First-principles data

A 2D sheet of Ni2S3Ta (No. 11) (layer count 1) was studied in HSE06+D3(BJ) (remark: doubtful: it includes the strain energy of another functional's geometry), where its formation enthalpy equals -0.64 eV per atom.
Cu2HfS3 (No. 12) was studied in DFT (PBEsol), where its formation enthalpy equals -0.92 eV per atom.
NbSn2 (No. 140) was studied in r2SCAN+rVV10 (remark: doubtful: it includes the strain energy of another functional's geometry), where its formation enthalpy equals -0.13 eV per atom.
Within DFT (PBEsol), Na2S2SbScSe2 (No. 10) is found to have a formation enthalpy of -1.15 eV per atom.
Within DFT (r2SCAN), BaBiO6SnSr (No. 216) is found to have a formation enthalpy of -2.19 eV per atom.
post-perovskite calcium stannate was studied in MACE-MPA-0 (machine-learned potential), where its formation enthalpy equals -2.38 eV per atom.
Within PET-MAD-S 1.6 (machine-learned potential), Ag2Pd5Zr (No. 139) is found to have a formation enthalpy of -0.50 eV per atom.
Au5Ta (No. 189) was studied in PET-OMAD-S (machine-learned potential), where its formation enthalpy equals -0.10 eV per atom.
BaO6PtRu (No. 149) was studied in optB88-vdW (remark: doubtful: it includes the strain energy of another functional's geometry), where its formation enthalpy equals -1.55 eV per atom.
Within r2SCAN+D3(BJ)-ATM, Mo2N4RuTi (No. 164) is found to have a formation enthalpy of -0.60 eV per atom.
HfPt4ScSi2 (No. 38) was studied in DFT (r2SCAN), where its formation enthalpy equals -1.17 eV per atom.
Within DFT (PBEsol), ordered Ba1.75Sr0.25GeAs2 (No. 1) is found to have a formation enthalpy of -0.92 eV per atom.
Within r2SCAN+SOC, AuCaZn2 (No. 63) is found to have a formation enthalpy of -0.50 eV per atom.
Within DFT (r2SCAN), ClHNiO (No. 160) is found to have a formation enthalpy of -1.08 eV per atom.
Within DFT (PBEsol), Ge3SiTiW (No. 5) is found to have a formation enthalpy of -0.29 eV per atom.
Within rVV10, plutonium tribromide (No. 63) is found to have a formation enthalpy of -1.97 eV per atom. When it is measured, the formation enthalpy is -187.7 kcal/mol (298 K).
Within optB88-vdW, Pt2SSeSnTe4 (No. 8) (remark: doubtful: it includes the strain energy of another functional's geometry) is found to have a formation enthalpy of -0.24 eV per atom.
Within DFT (r2SCAN), AuCa2Ga (No. 123) is found to have a formation enthalpy of -0.64 eV per atom.
Within BEEF-vdW, Ag4BaMg2Zn (No. 166) (remark: doubtful: it includes the strain energy of another functional's geometry) is found to have a formation enthalpy of -0.15 eV per atom.
Ga7P3As4 (R3m) was studied in DFT (PBEsol), where its formation enthalpy equals -0.35 eV per atom.
Ba2SnBi2 (C2/m) was studied in DFT (PBEsol), where its formation enthalpy equals -0.71 eV per atom.
Within DFT (PBEsol), Mg3RuPd2Sn3 (P-62m) is found to have a formation enthalpy of -0.46 eV per atom.
Within rev-vdW-DF2, ZrNi2Ge3 (I4/mmm) (remark: doubtful: it includes the strain energy of another functional's geometry) is found to have a formation enthalpy of -0.50 eV per atom.
MgScGaSe4 (P222) was studied in DFT (PBEsol), where its formation enthalpy equals -1.01 eV per atom.